Calculated properties

HSE06 hybrid DFT gives a (001)-oriented cubic SrGeF6 surface [Fm-3m, cubic] (d_slab = 12.6 Å) a calculated Eg of 8.17 eV.